CSi3 (P2/m)
functional: DFT-HSE06
D(E) averaged from about 0.4 eV below to about 0.4 eV above E_F: 0.103 states/eV per atom
highest Gamma-point phonon wavenumber of the calculated cell: 837.3 1/cm

GeHfMg2Se6 (R3)
functional: rMS-RPBEl
average volume per atom: 24 Å³/atom

Ta2TiCN2 (Ama2)
functional: SevenNet-l3i5 (machine-learned potential)
average volume per atom: 11 Å³/atom

K4NiP2S8 (P-1)
functional: DFT-PBEsol
average volume per atom: 25 Å³/atom